MgCdS2 (P3m1) by DFT (r2SCAN) → CBM effective mass 0.22 mₑ
Co3Pt3Cu (#8), sheared by +2.25% between the [001] and [010] axes by hybrid DFT (HSE06) (remark: doubtful: the run may have ended in a false, metastable or unconverged electronic or spin state) → net magnetic moment μ 1.0 μB/atom